- Rb2CaHfSe4 [C2/m, monoclinic], (0 1 0) facet, 10.1 Å thin film: DFT-LDA conduction band minimum below the vacuum level 3.78 eV
- ZrSnS4 [P2/m, monoclinic], freestanding sheet, 3-layer: GGA-PBEsol conduction band minimum below the vacuum level 6.47 eV
- Li4SiGeO6 [Cm], (010) surface, 9.5 Å film: GGA-PBEsol conduction band minimum below the vacuum level 1.89 eV
- Bi4PO4Cl [C2/m, monoclinic], (0 1 0) facet, 7.8 Å thin film: WC conduction band minimum below the vacuum level 3.48 eV
- Li4PH [I41/a], (001) surface, 15.1 Å film: MS2 conduction band minimum below the vacuum level 1.83 eV
- tetragonal HfO2, (1 0 0) facet, 8.9 Å thin film: GGA-PBE conduction band minimum below the vacuum level 1.79 eV; vs observed: HfO2 (phase not stated): electron affinity 2.5 eV
- monoclinic Sr2ZnWO6, (0 1 0) facet, 8.5 Å thin film: GGA-PBEsol conduction band minimum below the vacuum level 3.28 eV
- PdPtTe2S2, freestanding sheet: GGA-PBE conduction band minimum below the vacuum level 3.81 eV
- SnSSe [P3m1, trigonal], freestanding sheet, 3-layer: PBE+D3(BJ) (remark: doubtful) conduction band minimum below the vacuum level 5.21 eV
- SnSb2Te4 [R-3m, rhombohedral], freestanding sheet, 1 monolayer: DFT-LDA conduction band minimum below the vacuum level 4.54 eV
- KBiS2 [R-3m, rhombohedral], (11-20) facet, 10.2 Å thin film: r²SCAN conduction band minimum below the vacuum level 3.02 eV
- stishovite (SiO2), (1 0 0) facet, 8.4 Å thin film: GGA-PBEsol conduction band minimum below the vacuum level 4.04 eV; vs observed: SiO2 (phase not stated): electron affinity 0.9 eV
- ZnSiN2 [R3m, rhombohedral], (11-20) facet, 6.2 Å thin film: HSE06@PBE conduction band minimum below the vacuum level 3.90 eV
- Ge2NBr [Pmn21, orthorhombic], freestanding sheet, 1 monolayer: DFT-LDA conduction band minimum below the vacuum level 4.69 eV
- BiSb5Se3Te6 [Cm, monoclinic], freestanding sheet, 2-layer: HSE06@PBE conduction band minimum below the vacuum level 4.28 eV
- Pb5Se3Te2 [C2/m], (100) surface, 12.9 Å film: GGA-PBE conduction band minimum below the vacuum level 4.03 eV
- β-MnO2 [P42/mnm, tetragonal], (1 0 0) facet, 4.5 Å thin film: GGA-PBEsol (remark: not the ground state) conduction band minimum below the vacuum level 6.63 eV; vs observed: MnO2 (β, P42/mnm): electron affinity 5.29 eV (pyrolytic, high vacuum after heat treatment)
- CdI2-type SnSe2, freestanding sheet, 4-layer: r2SCAN+rVV10 conduction band minimum below the vacuum level 5.37 eV; vs observed: SnSe2 (P-3m1): electron affinity 5.18 eV (n-type)
- ordered InP0.6Sb0.4 [R3m, rhombohedral], (11-20) facet, 8.7 Å thin film: r2SCAN+D4 conduction band minimum below the vacuum level 3.79 eV
- In5GaTe4Se2, freestanding sheet: HSE06@PBE conduction band minimum below the vacuum level 3.62 eV
- ordered Sc0.5Ga0.5N [P3m1, trigonal], (11-20) facet, 5.1 Å thin film: HSE conduction band minimum below the vacuum level 2.52 eV
- ordered CdS0.6Se0.4 [I-4m2, tetragonal], (1 0 0) facet, 4.2 Å thin film: DFT-LDA conduction band minimum below the vacuum level 4.00 eV
- GeBi2Te4 [R-3m, rhombohedral], freestanding sheet, 2-layer: DFT-LDA conduction band minimum below the vacuum level 4.35 eV
- ZnSe, slab cut parallel to the (110) plane, with a thickness of about 12 Å: GGA-PBE conduction band minimum below the vacuum level 4.04 eV